Calculated properties

At the r²SCAN+rVV10 level, a surface O atom (bonded to Si, and to W of the adsorbate; 0.1 Å below the adsorbate-free surface's top heavy atom; one of 2 alike) beside the adsorbed product of the step O-H* + O-WF5* → (O)2WF4* + HF (earlier: WF6 binds at O-H and loses F as HF) on α-cristobalite SiO2(101) with 4.9 single silanols per nm² (coverage 0.61 per nm²) (remark: the product may have lower forms) shows a bond length d(O-Si) of 1.66 Å and a r(O_surf–W_ads) of 1.86 Å.